First-principles data

lead magnesium mercury oxide PbMg7Hg8O16 (space group C2/m); r²SCANh (remark: without LO-TO splitting); top optical phonon 712 cm⁻¹
protactinium tantalum oxide PaTaO5 (space group C2/c), H interstitial defect; the study of a defect in HSE06 (with r²SCAN's lattice and size correction); formation energy of interstitial H⁺ at the valence-band top, from H2 gas, by HSE06 -2.38 eV
ScGa(BO3)2 (space group R-3); r2SCAN meta-GGA; bulk modulus 194 GPa
TiVCu (space group P4/nmm); r2SCAN meta-GGA; volume 14.0 Å³ per atom
holmium copper sulfide Ho5CuS4 (space group C2/m), (31-2) facet; r2SCAN meta-GGA; surface energy 0.83 J/m²
Ti2Ge3Si (space group C222_1); GGA-PBEsol; bulk modulus 133 GPa
magnesium nickel manganese oxide MgNiMn3O8 (space group P6_3mc); r²SCAN+U; density 4.74 g/cm³; energy above competing phases 24 meV/atom
Th2S3-type titanium(III) oxide; r²SCAN+rVV10; density 5.34 g/cm³; energy above competing phases -42 meV/atom; cohesive energy 6.92 eV/atom [measured: Ti2O3 (R-3c): density 4.486 g/cm³ (298 K), cohesive energy 6.641 eV per atom (heats of formation)]